Calculated properties

Q: What does RPBE give for MnTe (space group Cmc2_1)?
A: The magnetic moment per atom is 0.00 μ_B/atom.

Q: What does optB86b-vdW+U give for hexagonal Gd2O3 (space group P-3m1) (under uniaxial strain of -4.5% in the [1-100] direction)?
A: The magnetic moment per atom is 2.80 μ_B/atom.

Task: estimate the r²SCAN result for Sr5MgV3O12 (space group P31m).
Answer: magnetic moment per atom 0.14 μ_B/atom

Task: estimate the HSEsol result for CuF2 (space group Pbca).
Answer: magnetic moment per atom 0.00 μ_B/atom

Q: What does GGA-PBEsol give for a nanosheet of Ni2PClBr2 (uniaxial strain of -1.5% in the sheet plane, transverse to the shortest primitive vector)?
A: The magnetic moment per atom is 0.20 μ_B/atom.

Q: What does GGA-PBE give for Nb3Rh3Co2 (space group Pbam)?
A: The magnetic moment per atom is 0.10 μ_B/atom.

Q: What does GGA-PBEsol give for FeSb2 (space group Pnnm)?
A: The magnetic moment per atom is 0.35 μ_B/atom.

Task: estimate the GGA-PBEsol result for VFe7B4 (space group Cmm2) (remark: doubtful).
Answer: magnetic moment per atom 0.67 μ_B/atom

Task: estimate the r²SCAN result for MnGa (space group P4/mmm) (on the lattice of TiGa).
Answer: magnetic moment per atom 1.81 μ_B/atom

Task: estimate the GGA-PBE result for RuVO4 (space group P2_1/c) (lattice parameters set to RuNbO4 values).
Answer: magnetic moment per atom 0.18 μ_B/atom

Q: What does GGA-PBE give for Mn3SnN (space group R-3m) ((0001)-plane biaxial strain: +1.5%)?
A: The magnetic moment per atom is 0.00 μ_B/atom.
Experiment gives unstrained Mn3SnN (perovskite, Pm-3m) a saturation moment per atom of 0.396 μB (ferromagnetic, per Mn atom).

Q: What does GGA-PBE give for FeAu2Ni (space group P4/mmm) (lattice parameters set to FePt2Ni values)?
A: The magnetic moment per atom is 0.94 μ_B/atom.